First-principles data

formula, case, method, remark, density of states within about 0.4 eV of the Fermi energy [states/eV per atom], cell spin magnetic moment [μ_B], highest spin moment of any atom [μ_B]
pyrochlore Ca2Ru2O7, "Ru-site Re, 1 out of 8", DFT-PBEsol, doubtful: two programs disagree under PBEsol, 0.493, 0.993, 0.822